| formula | theory | remark | result |
|---|---|---|---|
| 10^18 cm⁻³ Mg-doped GaN from growth at 1050 °C and anion share 1 | Our DFT code (r²SCAN) | - | EF at 300 K 0.171 eV |
| 10^15.5 cm⁻³ Al-doped GeO2 from growth at 1000 °C and anion share 1 | Our DFT code (r²SCAN) | - | EF at 300 K 0.246 eV; chemical-potential supersaturation -2.21 eV |
| ZnO, doped with 10^20.2 cm⁻³ Li, grown at 1300 °C with anion share 1 and 10^0 bar of hydrogen, annealed at 800 °C | VASP (PBEsol) | hydrogen from H2 or its compound with the anion, whichever gives it the lower chemical potential | EF at 300 K 0.0475 eV; acceptor ionization energy EA 0.234 eV; common logarithm of the compensating charge per cubic centimetre 15.42; log₁₀(solubility/cm⁻³) 21.48; chemical-potential supersaturation -0.772 eV |
| magnesium-doped AlN with a dopant concentration of 10^16 cm⁻³, grown at 1100 °C with anion share 1 and a hydrogen partial pressure of 10^−1 bar | Our DFT code (r²SCAN) | hydrogen from H2 or its compound with the anion, whichever gives it the lower chemical potential | EF at 300 K 0.282 eV; log₁₀(solubility/cm⁻³) 18.46; chemical-potential supersaturation -1.32 eV |